Computed values

Task: estimate the B3LYP-D4/C-PCM result for the first intermediate in the aqueous cleavage of the Si-O bond of Si(OH)3-OAs(OH)2 (a cluster model of arsenic-doped oxide) by H2F3⁻ (3 further explicit waters, etchant at 1 mol/L, associative path; at this point: adduct).
Answer: Si(central)–O(leaving) bond length 1.719 Å, length of the new Si-F bond 1.753 Å and angle between the newly formed bond and the leaving-group bond 176 °

Q: What does r2SCAN+rVV10 give for a wurtzite Al0.67Sc0.33N(0001) film sandwiched between two Pt(111) electrodes under short-circuit boundary conditions (8 cation planes thick, ordered alloy with zigzag chains of the rarer cation, fcc Pt strained to fit the film, abrupt single-domain model, with Sc in place of all the outermost cations at its top interface, polarized toward the top interface) (remark: not checked against measurements)?
A: The zero-field P_z of the mid-film structure (layered hexagonal reference) is 111.5 μC/cm2, the dielectric displacement at the film centre is 114.6 μC/cm2, the perpendicular strain ε_⊥ at the centre of the film, measured from bulk with the same in-plane lattice is 0.6 % and the bulk-averaged out-of-plane polar cation–anion offset Δz_bulk is 0.50 Å.

Q: What does HSE06 ΔSCF on r2SCAN geometries give for an O atom (neighbours Zn at 1.91 Å (which has 4 O), Zn at 1.97 Å (5 O), Zn at 2.05 Å (5 O), In at 2.06 Å (5 O)) in amorphous 5:1:6 indium-gallium-zinc oxide (pristine, quenched model 5) (remark: not checked against measurements; a learned potential made the glass)?
A: The E_B(O 1s) − ⟨E_B(O 1s, defect-free film)⟩ is 0.16 eV.

Task: estimate the DFT-r2SCAN result for P substituted at the Ta position in non-crystalline Ni50Ta50 (site-averaged) (remark: not checked against measurements; a learned potential made the glass; only 1 site gave a value; sites were chosen for an easy hop of the host's atom).
Answer: binding energy of the solute–V_Ta pair at neighbouring sites (positive = bound) 0.01 eV

Q: What does r2SCAN+rVV10 on rev-vdW-DF2 geometries give for an ordered monolayer of the amine C10H6F17N (R-NH2 → RNH2*, R = 1H,1H,2H,2H-perfluorodecyl) on clean β-Ga2O3 (010) surface (coverage 1.46 molecules nm⁻², 1 per surface cell) (remark: not checked against measurements; the uncoated surface has a lower, rebuilt form)?
A: The reaction energy per molecule relative to the uncoated surface and gas-phase molecules (negative = favorable) is -2.94 eV.

Q: What does DFT (LDA) give for W-substituted BaZrO3 perovskite (1 W replacing Zr, 1 Ba vacancy, 8-f.u. cell) (most stable ordering found, relaxed to zero stress, space group R3m, pc axes ordered a ≤ b ≤ c, single domain at 0 K, clamped lattice) (remark: not checked against measurements)?
A: The dielectric constant along c between fields of ±1 MV/cm is 46.2, the induced dipole moment per unit volume at 1 MV/cm along +c or −c, whichever is dielectrically stiffer is 3.66 μC/cm2, the stored energy density U for a 1 MV/cm field in the less polarizable sense of the c axis is 1.82 J/cm³, the induced polarization at 1 MV/cm in the softer direction along the c axis is 4.34 μC/cm2 and the ESD at 1 MV/cm (along c, softer polarity) is 2.26 J/cm³.

Q: What does DFT-r2SCAN give for Cl diffusion along the coincidence interface of Rh(111) with Si-terminated 3C-SiC(111) (matched at 4:3 surface cells, rotated by 30°, SiC strained by 0.7% and 0.7%) (remark: this method missed its lab check; an idealized interface)?
A: The Cl_Rh–V_Rh pair migration barrier along [-101] is 2.53 eV and the Cl_Rh–V_Rh pair migration barrier along [1-21] is 2.53 eV.

Q: What does ωB97M-V/SMD//B3LYP-D4 give for the aqueous cleavage of the Ge-O bond of GeH2(GeH3)-OH (a cluster model of germanium) by acid hydrolysis with H3O⁺ (3 further explicit waters, etchant at 1 mol/L, associative path) (remark: this method missed its lab check; rough, as its top isn't a saddle)?
A: The in vacuo electronic energy contribution to the free energy of activation at 25 °C is -35.3 kJ mol⁻¹, the continuum solvation contribution to the Gibbs energy of activation at 25 °C is 4.3 kJ mol⁻¹, the zero-point component ΔE_ZPE of the Gibbs activation energy at 25 °C is 7.6 kJ mol⁻¹, the thermal correction to ΔH‡ at 25 °C (ZPE not included) is 0.0 kJ mol⁻¹ and the entropic barrier −TΔS‡ at 25 °C is 51.6 kJ mol⁻¹.

Task: estimate the r2SCAN+rVV10//rev-vdW-DF2 result for the reaction Ti(N(CH3)2)2Cl2* → Ti(N(CH3)2)2Cl* + Cl* on Al-terminated Al3Ti(110) precovered with 5.0 C2H5 per nm² (1.4 nm² surface supercell) (remark: the same calculation in rev-vdW-DF2 missed its lab check on clean surfaces' barriers; only an estimate, as no saddle converged).
Answer: intrinsic activation energy of the surface step, from the adsorbed reactant 0.72 eV and saddle-point energy with respect to the gaseous reactant 0.17 eV

Task: estimate the ωB97M-V/SMD//B3LYP-D4 with no outer waters result for [Ce(C2HO4)(H2O)8]³⁺(aq) (capped square antiprismatic, singlet, ligand bound by 1 carboxyl O, protonated at carboxyl O; ligand, in any protonation state: oxalate).
Answer: highest occupied orbital eigenvalue ε_H -10.806 eV, LUMO eigenvalue (state may have diffuse character) -3.208 eV, ΔE_solv (continuum model) -1890.9 kJ mol⁻¹ and total dipole moment (COM origin) 22.62 D

Q: What does DFT-r2SCAN give for an In atom (bonded to 5 O; 3.25 Å from the defect) at an O vacancy holding one H (charge +1; as H on metal; the missing O was bonded to 1 In and 2 Zn; nearest metals Zn at 1.9 Å, Zn at 2.0 Å, In at 2.1 Å, In at 3.3 Å and Ga at 3.4 Å) in amorphous 3:1:2 indium-gallium-zinc oxide (remark: such values missed their lab check, which had only other elements; a learned potential made the glass)?
A: The ¹¹⁵In NMR quadrupolar coupling parameter C_Q is -185 MHz and the asymmetry parameter of the nuclear quadrupole interaction is 0.38.

Q: What does ωB97M-V//ωB97X-D3(BJ) give for gaseous AlMe2(hmds) (name: (bis(trimethylsilyl)amido)dimethylaluminium) (remark: the ion is at best metastable)?
A: The Al(3p) character of the attached electron's orbital at the anion's equilibrium geometry is 54 %, the Al(3s) character of the attached electron's orbital at the anion's equilibrium geometry is 16 %, the H(1s) character of the attached electron's orbital at the anion's equilibrium geometry is 7 %, the C(2p) character of the attached electron's orbital at the anion's equilibrium geometry is 5 %, the C(2s) character of the attached electron's orbital at the anion's equilibrium geometry is 4 % and the portion of the geometry-optimised anion's extra-electron orbital falling outside the shells occupied in the free atoms is 8 %.

Task: estimate the rev-vdW-DF2 result for an adsorbed P atom on Ti5Si3(0001) with mixed Si–Ti termination (2.1 P/nm², most stable site).
Answer: max. host atom displacement 0.30 Å and elastic strain energy stored in the host lattice 0.25 eV

Task: estimate the r2SCAN with semicore states result for an In atom (bonded to 5 O at 2.09 to 2.16 Å) in amorphous 1:4:1 indium-gallium-zinc oxide (pristine, quenched model 8) (remark: such values missed their lab check, which had only other elements; a learned potential made the glass).
Answer: ¹¹⁵In NMR quadrupolar coupling parameter C_Q 135 MHz

Q: What does r2SCAN-D4//ωB97X-D3(BJ) give for the gas-phase dissociative ionization e⁻ + Si(NMe2)2(OEt) → Si(NMe2)(OEt) + NMe2⁺ (rearranged) + 2 e⁻ (remark: not checked against measurements)?
A: The reaction threshold energy from thermochemistry at 0 K is 7.89 eV.

Task: estimate the optB88-vdW//rev-vdW-DF2 result for the reaction CH3CH2CH3* → CH3CHCH3* + H* on Al-terminated NiAl(100) (remark: the same calculation in rev-vdW-DF2 missed its lab check).
Answer: intrinsic activation energy of the surface step, from the adsorbed reactant 0.94 eV and saddle-point energy with respect to the gaseous reactant 0.61 eV

Task: estimate the r2SCAN ΔSCF on HSE06 geometries result for a Si atom (bonded to 3 O at 1.65 to 1.68 Å and 1 Si at 2.38 Å; 1.3 Å from the defect's centre; 1.5 Å into the amorphous SiO2 from the interface) at an O vacancy (charge -1; spin moment 1 μB; 0.4 Å into the amorphous SiO2 from the interface) in a stack of SiO2 on Si3N4 (remark: atoms' shifts narrowly missed their lab check; one small model of the interface; the mean of any spin-split line; the carrier is trapped on other atoms nearby; the frozen core made Si's shifts 12% too large in test molecules).
Answer: Si 2p core-level shift relative to the same atom in the defect-free structure -1.57 eV

Q: What does ωB97M-V//ωB97X-D3(BJ) give for gaseous AsH2(NiPr2) (name: (diisopropylamino)arsine) (remark: the ion is at best metastable)?
A: The cation energy change on optimisation from the neutral molecule's geometry is -0.54 eV.

Q: What does DFT-HSE06 give for La on Hf's site next to N on O's site in HfZrO4 [Pc] (an ordered alloy, in its lowest form at each charge) (remark: not checked against measurements)?
A: The change in defect formation energy at -1.5% volumetric strain under hydrostatic deformation, charge state +2, Fermi level at the VBM is 346 meV, the change in defect formation energy at +1.5% volumetric strain under hydrostatic deformation, charge state +2, Fermi level at the VBM is -353 meV, the formation energy at -2% (001) biaxial strain relative to the unstrained crystal, charge state +2, Fermi level at the valence band maximum is 682 meV, the formation energy at +2% (001) biaxial strain relative to the unstrained crystal, charge state +2, Fermi level at the valence band maximum is -784 meV, the change in defect formation energy at -1% strain under uniaxial stress along [100], charge state +2, Fermi level at the VBM is 163 meV and the change in defect formation energy at +1% strain under uniaxial stress along [100], charge state +2, Fermi level at the VBM is -166 meV.

Q: What does optB88-vdW//rev-vdW-DF2 give for the reaction Ir(C2H4)2(Cp)* → Ir(cyclo[CCHCHCHCH])(C2H4)2* + H* on Ir(211) precovered with 7.7 CO per nm² (1.82 nm² surface supercell) (remark: the same calculation in rev-vdW-DF2 missed its lab check on clean surfaces' barriers; the barrier may be far too high, as the top wasn't joined to the reactant; any barrier to entering the layer is left out; no saddle, as the path falls straight to the products)?
A: The maximum energy along the proposed reaction path, relative to the gas-phase reactant is -0.46 eV.

Q: What does B3LYP-D4/C-PCM give for the aqueous cleavage of the Si-H bond of Si(OH)-H on an edge of a ten-atom cage cut from silicon and capped with H, as on a (100) face (a cluster model of silicon) by acid hydrolysis with H3O⁺ (direct reaction in 1 M etchant without forming an adduct, 3 extra explicit solvent waters) (remark: this method missed its lab check; probably too high, as the hydronium must stay beside the bond)?
A: The free energy difference at 25 °C between the two points that fix the ωB97M-V barrier (upper minus lower) is 135.2 kJ mol⁻¹.

Q: What does HSE06 ΔSCF on r2SCAN geometries give for an In atom (neighbours O at 2.10, 2.15, 2.15, 2.17, 2.36 and 2.36 Å; nearest metal Ga at 3.00 Å) in amorphous 3:2:1 indium-gallium-zinc oxide (pristine, quenched model 8) (remark: not checked against measurements; a learned potential made the glass)?
A: The E_B(In 3d) − ⟨E_B(In 3d, defect-free film)⟩ is 0.12 eV.

Task: estimate the r2SCAN+rVV10 result for SiH2Cl2 adsorbed on tetragonal SrTiO3(001) with a hydroxylated SrO termination carrying 3.3 OH shared between two Sr atoms and 3.3 lattice OH per square nanometre (non-dissociative adsorption, θ = 0.83 nm⁻²) (remark: partly dissociated, with a bond stretched by over 18%; the real surface's reconstruction is left out; the surface is metastable, as it has a lower form; at best metastable, as a reacted form is lower in r2SCAN+rVV10; a bond of the surface opens).
Answer: d_min(Si_ads-Sr_surf) 3.08 Å, d_min(Cl_ads-Sr_surf) 2.90 Å, d_min(H_ads-Sr_surf) 2.48 Å, d_min(Si_ads-O_surf) 1.76 Å, largest Δd(Si-Cl) on adsorption 0.456 Å and largest Δd(Si-H) on adsorption 0.072 Å

Q: What does r2SCAN-D4/SMD//B3LYP-D4 give for the aqueous cleavage of the Si-Si bond of SiF2-Si on an edge of a ten-atom silicon cage capped with H, as on a (100) face (a cluster model of silicon), by F⁻ with NH4⁺ (reactants plus 3 explicit H2O, preformed etchant complex conc. 1 M, associative mechanism) (remark: this method missed its lab check; no saddle was found, so a constrained structure stands in for it; in ωB97M-V/SMD it lies below a neighboring minimum, so is no barrier from that side)?
A: The Gibbs free energy ΔG at 25 °C of the second transition state, in which the Si–Si bond breaks, referenced to infinitely separated reactants is 37.0 kJ mol⁻¹.